First-principles data

[HSE06 + transition-state theory with r2SCAN prefactors] oxygen interstitial (O_i) in a-In-Ga-Zn-O with In:Ga:Zn = 2:1:2, per-site values, averaged (remark: a learned potential made the glass; not checked against measurements; it may sooner change its charge at some sites; a lower hop is often missed): lg of the lowest-barrier migration-hop rate of the surplus oxide ion in s⁻¹, charge -2, at 100 °C = 4.7, lg of the lowest-barrier migration-hop rate of the surplus oxide ion in s⁻¹, charge -2, at 250 °C = 7.0, lg of the lowest-barrier migration-hop rate of the surplus oxide ion in s⁻¹, charge -2, at 400 °C = 8.2
[GGA-PBEsol] hydroxylated monoclinic HfO2(-111) with terminal and bridging OH densities of 2.3 and 2.3 nm⁻² respectively, band of the Hf-O stretch of OH bonded to Hf (one mode per cell) at the reacting site before the step O-H* + MoOCl4 → O-MoOCl3* + HCl, 1.3 nm² supercell (remark: such values missed their lab check in r2SCAN+rVV10; other bonds also changed, which the equation doesn't show; less sure, as it couples to atoms that were held): harmonic vibrational wavenumber ν̃ = 513 1/cm
[rev-vdW-DF2] Ti(CH3CH(CH2)O)(CH3CH(CH3)O)3 adsorbed on Si/Ti-terminated Ti5Si3(0001) (remark: the program warned about an electronic state): minimum bond length from adsorbed-species titanium to surface silicon = 2.44 Å, shortest bond between an Ti atom of the adsorbate and an Ti atom of the surface = 3.08 Å, minimum bond length from adsorbed-species carbon to surface titanium = 2.39 Å, minimum bond length from adsorbed-species hydrogen to surface titanium = 2.12 Å, minimum bond length from adsorbed-species oxygen to surface titanium = 1.93 Å, longest C-C bond length in the adsorbate = 1.58 Å
[transition-state theory on r2SCAN+rVV10] amorphous phase of TiO2, reaction Ti-O + CH3OH → Ti-OCH3 + H-O of one molecule with one Ti-O bond, one bond chosen as representative, 1.95 Å long, coordination 6 O at the attacked Ti and 3 Ti at the leaving O, angles to the bond at that O 107° and 135° (remark: not checked against measurements; a learned potential made the glass; other bonds change too; the search is unsure in glasses with a metal; includes the molecule's move from another atom, where it may react more easily; rough, as the saddle's unstable mode wasn't resolved; the attacked bond doesn't fully break; a higher saddle may lie on the way; no tunnelling or back reaction): log10 of the rate constant in s⁻¹ from the pre-reaction complex at 400 °C = 6.0, log10 of the rate constant in s⁻¹ from the pre-reaction complex at 900 °C = 8.9
[r2SCAN+rVV10] Ti(0001) with 3.4×10¹⁴ cm⁻² Br adsorbed on the terrace, etch step *TiBr3 + *Br → TiBr4(g) (the Ti is an adatom, and takes Br from the terrace), surface unit cell of 1.19 nm² (remark: r2SCAN+rVV10's magnetism here may be an artefact; the initial surface has a lower form): zero-point vibrational energy correction to the reaction energy, final state the separated products = 0.01 eV
[RPBE//rev-vdW-DF2] Ru(dmbd)(CO)3 adsorbed on Ru(10-15) precovered with 5.9 O per nm², 1.69 nm² cell, dmbd: 2,3-dimethylbutadiene (remark: the same calculation in rev-vdW-DF2 missed its lab check on clean surfaces; the search may have missed a lower arrangement of the layer): adsorption energy, with more negative values meaning stronger binding = -0.24 eV
[HSE06] monoclinic ZrO2, Ta substituting for Zr neighboring Al substituting for Zr, charge +1, spin 1/2, about C1 symmetry, nucleus: Zr with 7 O at 2.04 to 2.31 Å, 2.31 Å from the atom with the most spin (remark: a lower, rearranged state exists; the isotropic part is numerically unsure by about 3 MHz; the isotropic part lacks core polarization): smallest-magnitude principal value of the ⁹¹Zr hyperfine tensor = 7.95 MHz, ⁹¹Zr hyperfine interaction tensor eigenvalue of second-largest magnitude = 8.52 MHz, A(⁹¹Zr) principal value (largest in magnitude) = 10.1 MHz
[rev-vdW-DF2] hydroxylated (0001) surface of α-Al2O3 at a bridging OH coverage of 15.3 nm⁻², band of the bend of OH bonded to two Al (the highest in wavenumber of 3 such; one mode per cell) at the reacting site after the step O-H* + O-MoF5* → (O)2MoF4* + HF (earlier: MoF6 binds at O-H and loses F as HF), 1.4 nm² supercell (remark: not checked against measurements; the product may have lower forms): IIR per cell (E ⊥ surface) = 0.3 km/mol
[PBEsol on r2SCAN geometries] RhSi (Pnma), Cr at an interstitial site (remark: not checked against measurements): heat of solution of Cr from bulk chromium = 3.47 eV
[PBEsol on rescaled r2SCAN geometries] excess boron atom in a-Ti60Ni40, averaged over cells, excluding ZPE (remark: not checked against measurements; a site's energy may be too low, if the glass itself settled; a most stable site has a host atom moved to another place, and a lower one may have been missed; a learned potential made the glass): solution energy at the most stable site per atom, relative to α-rhombohedral B = -1.43 eV
[PBEsol on HSE06 geometries] 3C-SiC, Ni substituting for Si, 3C polytype, charge +1, spin 1/2, about C3v symmetry, nucleus: Ni with 4 C at 1.92 to 1.93 Å, part of the defect and with the most spin: net spin within the atom's Voronoi cell = 0.387 electrons
[HSE06] InGaZnO4 (P2/m), Os on Ga's site, Ga and Zn ordered in rows, charge 0, spin 3/2, about Cs symmetry, nucleus: Ga with 5 O at 1.92 to 2.00 Å, 3.19 Å from the atom with the most spin: ⁶⁹Ga quadrupole coupling constant = 14.3 MHz, ηQ = 0.83, net spin within the atom's Voronoi cell = -0.002 electrons, PAW-sphere s spin population of the atom = -0.003 electrons, PAW-sphere p spin population of the atom = -0.001 electrons
[HSE06] Bi3SbTe6 (R-3m), H at an interstitial site, chemically ordered alloy: shortest H–Te bond length, q = +1 = 1.73 Å, shortest H–Sb bond length, q = -1 = 1.72 Å
[r²SCAN] O in an interstitial site of the Σ3 (111)[1-10] symmetrical tilt boundary in CsCl-structured RuAl, solute coverage of one atom per 0.62 nm² (remark: not checked against measurements; the fracture surfaces are metastable; the host has moments that may be an artifact): change in Griffith work of interfacial separation per solute atom (Rice-Wang, negative if embrittling), solute at the energetically preferred site on either fracture surface = -1.95 eV, W_sep(segregated) − W_sep(clean), solute at the lowest-energy site on either fracture surface = -0.51 J/m^2, fracture-surface segregation energy, lowest over the sites of both surfaces, relative to interstitial solute in bulk RuAl (negative = attractive) = -2.57 eV
[DD-RSH-CAM] alpha-quartz GeO2 (P3121), Au at an interstitial site: shortest Au–O bond length, q = +4 = 1.91 Å, shortest Au–O bond length, q = +3 = 1.90 Å, shortest Au–O bond length, q = +2 = 2.02 Å, shortest Au–O bond length, q = +1 = 2.05 Å, shortest Au–Ge bond length, q = -1 = 2.29 Å
[DD-PBE0 + transition-state theory with r2SCAN prefactors] H_i defect in amorphous Sn-Zn oxide, cation ratio Sn:Zn = 1:1, 155-atom model no. 2 (remark: a learned potential made the glass; the activation energy is too high, to judge by measurements on In-Ga-Zn oxides): log10 of the defect diffusion coefficient in cm²/s for charge state +1 at 100 °C = -17.2, log10 of the defect diffusion coefficient in cm²/s for charge state +1 at 200 °C = -14.0, log10 of the defect diffusion coefficient in cm²/s for charge state +1 at 300 °C = -11.9, log10 of the defect diffusion coefficient in cm²/s for charge state +1 at 400 °C = -10.5